First-principles data

compound; symmetry; method; average volume per atom [Å³ per atom]
Sc2TiSiO7; Cm; DFT-r2SCAN; 12.3
SnSi3; I-42d; DFT-PBE; 18.6